Simulation summary

Compound & Theory & Remark & Energy of reaction with all species adsorbed separately [eV] \\
\hline
reaction Ru(C6H6)* → Ru(cyclo[CCHCHCHCHCH])* + H* on Ru/Si-terminated CsCl-type RuSi(110) & RPBE//rev-vdW-DF2 & this method puts whole depositions too far uphill & 1.68 \\